Q: What does transition-state theory on r2SCAN+rVV10 give for the reaction O-H* + Si(nBu)(OH)3 → O-Si(nBu)(OH)2* + H2O (Si(nBu)(OH)3 = butyltrihydroxysilane) on amorphous SiO2 with 4.1 OH/nm² (1.45 nm² periodic slab, gas held at 10 Pa) (remark: this method missed its lab check on sticking probabilities; one patch of a glass that a learned potential made; the slab has a lower form; with estimated vibrations)?
A: The log10(A / s⁻¹) for the reaction from the adsorbed state at 250 °C is 12.2 and the lg(k/s⁻¹) for the reaction starting from the adsorbed state, 250 °C is 1.2.

Q: What does transition-state theory on r2SCAN+rVV10 give for the reaction Ru(acac)2(CO)2 → Ru(acac)(CO)2* + acac* (Ru(acac)2(CO)2 = bis(acetylacetonato)dicarbonylruthenium) at a full inhibitor layer of (dimethylamino)trimethylsilane (bound by SiMe3(NMe2) → SiC5H14N* + ½ H2; 1.9 per nm²) on bare Ru(0001) (1.57 nm² cell, gas at 10 Pa) (remark: not checked against measurements; from a constrained structure, not a true saddle; the inhibitors move aside, over an unknown barrier; with estimated vibrations)?
A: The log10(A / s⁻¹) for the reaction from the adsorbed state at 250 °C is 13.1 and the lg(k/s⁻¹) for the reaction starting from the adsorbed state, 250 °C is 1.7.